First-principles data

Within r2SCAN+rVV10, polar orthorhombic (Pca21) HfO2 with Mg on 6.25% of the cation sites and compensating vacancies on 3.12% of the O sites (clamped to the polar phase's (111) plane at -2% biaxial strain, in its own lowest orientation, one quasi-random Hf30Mg2O62 cell) is found to have a Mg effective coordination number of 5.4, an average bond distance of Mg to its bonded neighbors of 2.071 angstrom, a Hf effective coordination number of 6.6, an average bond distance of Hf to its bonded neighbors of 2.112 angstrom, an O effective coordination number of 3.4 and an average bond distance of O to its bonded neighbors of 2.109 angstrom.